With RPBE, we obtain for the (11-2) surface of Mn5Si in C2/m (remark: relaxed again to a b axis 12% shorter than its try's) a RPBE adsorption energy of H of -0.69 eV, a RPBE adsorption energy of N of -0.95 eV and a RPBE adsorption energy of H relative to that of N of 0.259 eV.
With RPBE, we obtain for the CsCl-type PdMg(110) surface a RPBE adsorption energy of H of -0.224 eV, a CO adsorption energy (RPBE) of -0.76 eV and a RPBE adsorption energy of H relative to that of CO of 0.53 eV.
Calculations on the L21 GaMnCo₂(110) surface with RPBE yield a RPBE adsorption energy of H of -0.78 eV, a RPBE adsorption energy of S of -2.37 eV and a RPBE adsorption energy of H relative to that of S of 1.59 eV.
Calculations on the AlGa₂Mn₅(114) surface in I4/mmm with RPBE yield a RPBE adsorption energy of H of -0.61 eV, a RPBE adsorption energy of N of -0.89 eV and a RPBE adsorption energy of H relative to that of N of 0.28 eV.
Calculations on Ti3ON in R3c with RPBE yield a RPBE adsorption energy of H of -0.89 eV.
Calculations on the AuBa(101) surface in Pnma (slab: large) with RPBE (remark: relaxed again to a volume 8% larger than its try's) yield a RPBE adsorption energy of H of -0.204 eV.
With RPBE, we obtain for the Pd₈Zr(301) surface in I4/mmm a RPBE adsorption energy of H of -0.46 eV, a CO adsorption energy (RPBE) of -1.57 eV and a RPBE adsorption energy of H relative to that of CO of 1.11 eV.
With RPBE, we obtain for the (103) surface of Ti2Cu in I4/mmm (slab: large) a RPBE adsorption energy of H of -1.03 eV.
With RPBE, we obtain for the (110) surface of Hf2NbTl in Cmcm (slab: large) a RPBE adsorption energy of H of -0.85 eV.
Calculations on the ZnCd₂MgSe₄(110) surface in I-4 with RPBE yield a RPBE adsorption energy of H of 0.74 eV.
Calculations on the Hf₃Se₂(001) surface in I4/mmm with RPBE yield a RPBE adsorption energy of H of 0.74 eV.
Calculations on the RuNi₃Si₄(011) surface in Pm with RPBE yield a RPBE adsorption energy of H of -0.487 eV, a CO adsorption energy (RPBE) of -1.36 eV and a RPBE adsorption energy of H relative to that of CO of 0.87 eV.
Calculations on the (110) surface of MgAgSb in F-43m (slab: large) with RPBE yield a RPBE adsorption energy of H of 0.21 eV.
With RPBE, we obtain for the Zn₃Ni₄Si(104) surface in P4/mmm a RPBE adsorption energy of H of -0.38 eV.
With RPBE, we obtain for the TlSe-type GaInTe₂(110) surface (remark: relaxed again to a volume 9% larger than its try's) a RPBE adsorption energy of H of 1.00 eV, a RPBE adsorption energy of S of 0.40 eV and a RPBE adsorption energy of H relative to that of S of 0.60 eV.
With RPBE, we obtain for the Cu₂CaSi(0001) surface in P6₃/mmc a RPBE adsorption energy of H of -0.57 eV, an OH adsorption energy (RPBE) of -2.15 eV and a RPBE adsorption energy of H relative to that of OH of 1.58 eV.
With RPBE, we obtain for In₄AgNi in P4/nbm (slab: large) a RPBE adsorption energy of H of 0.168 eV.
Calculations on the Fe₂Mn₃Ge₃(0001) surface in P6₃/mcm with RPBE yield a RPBE adsorption energy of H of -0.52 eV, a RPBE adsorption energy of S of -1.45 eV and a RPBE adsorption energy of H relative to that of S of 0.93 eV.
Calculations on the (11-1) surface of Ca2CoRu3B4 in C2 (slab: large) with RPBE yield a RPBE adsorption energy of H of -0.83 eV, a CO adsorption energy (RPBE) of -2.399 eV and a RPBE adsorption energy of H relative to that of CO of 1.57 eV.
With RPBE, we obtain for the (130) surface of Ti4GeN2 in Cmcm a RPBE adsorption energy of H of -1.078 eV.
Calculations on the Ti₈ON₄(01-12) surface in R-3m (slab: large) with RPBE yield a RPBE adsorption energy of H of -0.70 eV.
Calculations on the (10-10) surface of sudburyite (PdSb) in P6₃/mmc with RPBE yield a RPBE adsorption energy of H of 0.18 eV, a RPBE adsorption energy of O of 1.53 eV and a RPBE adsorption energy of H relative to that of O of -1.35 eV.
Calculations on the (001) surface of alpha-ZrSi in Pnma with RPBE yield a RPBE adsorption energy of H of -0.11 eV, a RPBE adsorption energy of N of -0.98 eV and a RPBE adsorption energy of H relative to that of N of 0.87 eV.
Calculations on the Al₂Pd₅Ce(001) surface in I4/mmm with RPBE yield a RPBE adsorption energy of H of -0.65 eV, a RPBE adsorption energy of S of -2.28 eV and a RPBE adsorption energy of H relative to that of S of 1.63 eV.